bare Ge(001)-2×1 surface, reaction Ge2H6(g) → Ge2H5* + H* (dissociative adsorption; Ge2H5 goes to the Sn atom and H to the Ge atom) at neighbouring atoms of two dimers in one row (bare Ge and bare Sn), 2.56 nm² cell | RPBE//r2SCAN+rVV10 (remark: not checked against measurements) | E_ads of the unreacted molecule (negative = bound): 0.21 eV | overall reaction energy, from the separated reactants to the product: -0.43 eV